Computed values

With r2SCAN+rVV10, we obtain for the reaction H2 → H* + H* (dissociative adsorption) on clean (001) facet of monoclinic WO3 (1.08 nm² simulation cell) a length of the new H-O bond in the product of 1.01 Å and a length of the new H-W bond in the product of 1.83 Å.